First-principles data

| crystal | space group | method | remark | result |
|---|---|---|---|---|
| SnSi₃ | Pmmn | r2SCAN | - | average volume per atom 23.4 Å³/atom |
| Mg₂ZnO₃ | Immm | MACE-MPA-0 (machine-learned potential) | - | E_form -2.00 eV atom⁻¹ |
| Ge₃S₂Te | P-3m1 | WC | doubtful: it includes the strain energy of another functional's geometry | E_form -0.23 eV atom⁻¹ |
| Ba2Al3Sn | Pmm2 | PBEsol | - | E_form -0.36 eV atom⁻¹ |